DFT results

With GGA-PBEsol, we obtain for a single Pd adatom at an A step (with a square microfacet) of Pt(111) a distance to the nearest Pt atom at the step's foot of 2.61 Å, a Bader charge at the step's foot of 0.12 e and a Hirshfeld local magnetic moment magnitude at the bottom of the step of 0.00 μ_B.